PtPdIn (C2/m, No. 12)
functional: DFT-PBEsol
formation energy: -0.47 eV/atom

BaAuNiAs₂ (I4̄m2, No. 119)
functional: DFT-r2SCAN
formation energy: -0.56 eV/atom

MgPbSSe (C2/m)
functional: DFT-r2SCAN
formation energy: -1.07 eV/atom

Rh2CuAl4 (P4/mmm)
functional: OFR2
remark: doubtful: it includes the strain energy of another functional's geometry
formation energy: -0.65 eV/atom